ZB gallium arsenide, silicon–silicon complex (Si_As–Si_As), charge -1, spin 1/2, about C2v symmetry, nucleus: Ga with 2 Si at 2.43 to 2.44 Å and 2 As at 2.46 Å, 2.43 Å from the atom with the most spin
functional: DD-PBE0 on HSE06 geometries
remark: probably depends on the cell's size
N↑ − N↓ in the atom's Voronoi cell: 0.069 electrons

fluorinated (1̄11)-oriented slab of monoclinic HfO₂ with 18.3 × 10¹⁴ fluorine atoms per cm², ligand transfer F* + CH3COOH → CH3COO* + HF, which hands CH3COO to a top Hf atom (originally bonded to 5 F and 3 O), cell area 1.31 nm²
functional: RPBE//r2SCAN+rVV10
remark: not checked against measurements; the starting site has a lower form; the surface is metastable, as it has a lower form
ΔE_ads before reaction (negative if bound): -0.30 eV

C₆H₆-precovered Mo(110) (1.1 C₆H₆ per nm²) with adsorbed NH₂NH, A = 1.75 nm²
functional: rev-vdW-DF2
remark: this method missed its lab check on clean surfaces; the clean surface's cell may differ in width
weakening of adsorption relative to the clean surface (positive if weaker): 0.10 eV

IrO2 (space group P42/mnm), La migration by the vacancy mechanism, on Ir's site, paired with a vacancy of Ir
functional: optB86b-vdW on r2SCAN geometries
remark: not checked against measurements; a structure wasn't relaxed in its final electronic state; the host rearranges differently round the pair and the lone vacancy
impurity–vacancy binding energy (positive if attractive): 1.21 eV